Task: estimate the r2SCAN result for MoFeNi2 in I4/mmm, No. 139.
Answer: absorption cross section per particle volume (C_abs/V) for a small sphere immersed in water, 400 to 700 nm 7.4 μm²/μm³ and absorption cross section per particle volume (C_abs/V) for a small sphere immersed in water, 700 to 1350 nm 3.6 μm²/μm³

Q: What does r2SCAN give for Mg3PdCu2 in P-3m1, No. 164?
A: The absorption cross section per particle volume (C_abs/V) for a small sphere immersed in water, 400 to 700 nm is 20 μm²/μm³ and the absorption cross section per particle volume (C_abs/V) for a small sphere immersed in water, 700 to 1350 nm is 2.2 μm²/μm³.

Q: What does r2SCAN give for RhGa2 in Cmcm, No. 63?
A: The absorption cross section per particle volume (C_abs/V) for a small sphere immersed in water, 400 to 700 nm is 12 μm²/μm³ and the absorption cross section per particle volume (C_abs/V) for a small sphere immersed in water, 700 to 1350 nm is 5.7 μm²/μm³.

Task: estimate the r2SCAN result for Ca2Pt3Ge in R-3m, No. 166.
Answer: absorption cross section per particle volume (C_abs/V) for a small sphere immersed in water, 400 to 700 nm 22 μm²/μm³ and absorption cross section per particle volume (C_abs/V) for a small sphere immersed in water, 700 to 1350 nm 4.8 μm²/μm³

Task: estimate the r2SCAN result for Ni5CuGa3 in P63/mcm, No. 193.
Answer: absorption cross section per particle volume (C_abs/V) for a small sphere immersed in water, 400 to 700 nm 24 μm²/μm³ and absorption cross section per particle volume (C_abs/V) for a small sphere immersed in water, 700 to 1350 nm 5.7 μm²/μm³

Q: What does r2SCAN give for NbMnNiIr in Pmmm, No. 47?
A: The absorption cross section per particle volume (C_abs/V) for a small sphere immersed in water, 400 to 700 nm is 8.1 μm²/μm³ and the absorption cross section per particle volume (C_abs/V) for a small sphere immersed in water, 700 to 1350 nm is 3.1 μm²/μm³.

Task: estimate the r2SCAN result for La2Pt3InGa4 in P-4m2, No. 115.
Answer: absorption cross section per particle volume (C_abs/V) for a small sphere immersed in water, 400 to 700 nm 20 μm²/μm³ and absorption cross section per particle volume (C_abs/V) for a small sphere immersed in water, 700 to 1350 nm 6.0 μm²/μm³

Q: What does r2SCAN give for Co5Pt in P-62m, No. 189?
A: The absorption cross section per particle volume (C_abs/V) for a small sphere immersed in water, 400 to 700 nm is 10 μm²/μm³ and the absorption cross section per particle volume (C_abs/V) for a small sphere immersed in water, 700 to 1350 nm is 3.5 μm²/μm³.

Q: What does r2SCAN give for PdCu2Zn6 in P-62m?
A: The absorption cross section per particle volume (C_abs/V) for a small sphere immersed in water, 400 to 700 nm is 16 μm²/μm³ and the absorption cross section per particle volume (C_abs/V) for a small sphere immersed in water, 700 to 1350 nm is 2.6 μm²/μm³.

Q: What does r2SCAN give for InGa4Bi in F-43m, No. 216?
A: The absorption cross section per particle volume (C_abs/V) for a small sphere immersed in water, 400 to 700 nm is 2.9 μm²/μm³ and the absorption cross section per particle volume (C_abs/V) for a small sphere immersed in water, 700 to 1350 nm is 0.81 μm²/μm³.

Task: estimate the r2SCAN result for Y3Au4Al2 in Amm2.
Answer: absorption cross section per particle volume (C_abs/V) for a small sphere immersed in water, 400 to 700 nm 19 μm²/μm³ and absorption cross section per particle volume (C_abs/V) for a small sphere immersed in water, 700 to 1350 nm 6.2 μm²/μm³

Task: estimate the r2SCAN result for Ca2Zn7 in R-3m.
Answer: absorption cross section per particle volume (C_abs/V) for a small sphere immersed in water, 400 to 700 nm 17 μm²/μm³ and absorption cross section per particle volume (C_abs/V) for a small sphere immersed in water, 700 to 1350 nm 3.8 μm²/μm³

Task: estimate the r2SCAN result for WNi6Sb in Pmm2, No. 25.
Answer: absorption cross section per particle volume (C_abs/V) for a small sphere immersed in water, 400 to 700 nm 11 μm²/μm³ and absorption cross section per particle volume (C_abs/V) for a small sphere immersed in water, 700 to 1350 nm 3.6 μm²/μm³

Task: estimate the r2SCAN result for LaPdCuAl in R3m, No. 160.
Answer: absorption cross section per particle volume (C_abs/V) for a small sphere immersed in water, 400 to 700 nm 25 μm²/μm³ and absorption cross section per particle volume (C_abs/V) for a small sphere immersed in water, 700 to 1350 nm 5.4 μm²/μm³

Task: estimate the r2SCAN result for CoNi5 in P-6m2, No. 187.
Answer: absorption cross section per particle volume (C_abs/V) for a small sphere immersed in water, 400 to 700 nm 13 μm²/μm³ and absorption cross section per particle volume (C_abs/V) for a small sphere immersed in water, 700 to 1350 nm 3.4 μm²/μm³

Q: What does r2SCAN give for Y4TeSeS2 in P2/m, No. 10?
A: The absorption cross section per particle volume (C_abs/V) for a small sphere immersed in water, 400 to 700 nm is 36 μm²/μm³ and the absorption cross section per particle volume (C_abs/V) for a small sphere immersed in water, 700 to 1350 nm is 7.1 μm²/μm³.

Task: estimate the r2SCAN result for HfCuIn in Cmcm, No. 63.
Answer: absorption cross section per particle volume (C_abs/V) for a small sphere immersed in water, 400 to 700 nm 13 μm²/μm³ and absorption cross section per particle volume (C_abs/V) for a small sphere immersed in water, 700 to 1350 nm 5.1 μm²/μm³

Q: What does r2SCAN give for SrPd2As2 in P4/mmm, No. 123?
A: The absorption cross section per particle volume (C_abs/V) for a small sphere immersed in water, 400 to 700 nm is 23 μm²/μm³ and the absorption cross section per particle volume (C_abs/V) for a small sphere immersed in water, 700 to 1350 nm is 10 μm²/μm³.

Q: What does r2SCAN give for La2Au3ZnGe4 in P-4m2, No. 115?
A: The absorption cross section per particle volume (C_abs/V) for a small sphere immersed in water, 400 to 700 nm is 14 μm²/μm³ and the absorption cross section per particle volume (C_abs/V) for a small sphere immersed in water, 700 to 1350 nm is 6.0 μm²/μm³.

Q: What does r2SCAN give for Y3Pd4Zn2 in C2/m, No. 12?
A: The absorption cross section per particle volume (C_abs/V) for a small sphere immersed in water, 400 to 700 nm is 23 μm²/μm³ and the absorption cross section per particle volume (C_abs/V) for a small sphere immersed in water, 700 to 1350 nm is 5.1 μm²/μm³.

Q: What does r2SCAN give for Rh6PtCu in C2/m?
A: The absorption cross section per particle volume (C_abs/V) for a small sphere immersed in water, 400 to 700 nm is 7.1 μm²/μm³ and the absorption cross section per particle volume (C_abs/V) for a small sphere immersed in water, 700 to 1350 nm is 1.4 μm²/μm³.

Q: What does r2SCAN give for CaAg2Au4Ga in R-3m, No. 166?
A: The absorption cross section per particle volume (C_abs/V) for a small sphere immersed in water, 400 to 700 nm is 17 μm²/μm³ and the absorption cross section per particle volume (C_abs/V) for a small sphere immersed in water, 700 to 1350 nm is 3.3 μm²/μm³.

Q: What does r2SCAN give for Mg3PdPt2Ga3 in P-62m, No. 189?
A: The absorption cross section per particle volume (C_abs/V) for a small sphere immersed in water, 400 to 700 nm is 23 μm²/μm³ and the absorption cross section per particle volume (C_abs/V) for a small sphere immersed in water, 700 to 1350 nm is 3.0 μm²/μm³.

Q: What does r2SCAN give for Nb3InSn in P21/m, No. 11?
A: The absorption cross section per particle volume (C_abs/V) for a small sphere immersed in water, 400 to 700 nm is 11 μm²/μm³ and the absorption cross section per particle volume (C_abs/V) for a small sphere immersed in water, 700 to 1350 nm is 4.6 μm²/μm³.